Simulation summary

## clean (10-10) surface of AlN, surface Al atom (bonded to 3 N, and to C of the adsorbate; 0.2 Å above the adsorbate-free surface's top heavy atom) beside reacted GaEt3 (split into C4H10Ga (on Al and N) and C2H5 (on Al)), adsorbate coverage of 1.08 per nm²
HSE06 ΔSCF on r2SCAN+rVV10 geometries results
remark: its lab check passed, but had no case like this; other products may be lower
ΔEB(Al 2p3/2) relative to the substrate line: -0.62 eV

## bare α-Al2O3(0001), Al atom (bonded to C and 2 Cl, and to 3 O of the surface) of intact adsorbed AlMeCl2, coverage 0.73 per nm²
PBEsol ΔSCF on r2SCAN+rVV10 geometries results
remark: not checked against measurements
core-level Al 2p3/2 binding-energy shift (relative to Al bonded to C and 2 Cl in gaseous AlMeCl2): -1.34 eV